Calculations on La on Zr's site next to Ti on Hf's site in HfZrO4 (Pc) (polar orthorhombic phase, Hf and Zr in alternate (001) planes, charge -1, atom: Ti with 7 O at 1.85 to 2.42 Å, part of the defect) with r²SCAN yield a Bader charge of Ti (ground state) of 2.30 e.

With r²SCAN, we obtain for a Ti interstitial in Ta₄N₅ (I4/m, #87) a Bader charge of Ti of 1.68 e, a magnetic moment of Ti of 0 μB, a relaxation volume of 4.8 Å³ and a shortest Ti-N distance of 2.15 Å.

With r2SCAN on r2SCAN+rVV10 geometries, we obtain for a surface Ti atom (bonded to 8 Si, and to Cl and Si of the adsorbate; level with the adsorbate-free surface's top heavy atom; one of 2 alike) beside intact adsorbed SiCl2 on clean C54 TiSi₂(001) surface (0.64 nm⁻² coverage) (remark: the thin slab distorts; the surface is metastable, as it has a lower form; at best metastable, as a reacted form is lower) a Bader charge of Ti (ground state) of 1.26 e and a Bader charge of Ti (with the core hole, counting its charge) of 0.86 e.

Calculations on a Ti atom (in a molecule with no bond to the surface; bonded to 4 Br) of intact adsorbed TiBr4 on amorphous SiO2 with 4.1 OH per nm² (coverage 0.69 per nm²) with r2SCAN on r2SCAN+rVV10 geometries (remark: one small patch, and a learned potential made the glass; the surface is metastable, as it has a lower form) yield a Bader charge of Ti (ground state) of 1.82 e, a Bader charge of Ti (with the core hole, counting its charge) of 1.52 e and an adsorbate's gain of Bader electrons with the core hole (which overstates the charge transfer) of 0.12.

Calculations on Pd on Ti's site in rutile TiO2 (P42/mnm) (charge 0, atom: Ti with 6 O at 1.94 to 1.98 Å, 3.6 Å from the defect) with r²SCAN yield a Bader charge of Ti (ground state) of 2.33 e and a change in the Bader charge of Ti (from the perfect crystal) of -0.01 e.